Calculated properties

A Zn atom (bonded to 5 O; 3.45 Å from the defect) at interstitial H (charge +1; as a hydroxyl; nearest metals In at 2.4 Å, In at 2.7 Å, Zn at 2.8 Å, Ga at 2.8 Å and In at 2.9 Å) in amorphous InGaZnO4 was studied in HSE06 on r2SCAN geometries (remark: such values missed their lab check; a learned potential made the glass; the sign means little, as η is near 1), where its ⁶⁷Zn quadrupole coupling constant (C_Q) equals -11.6 MHz.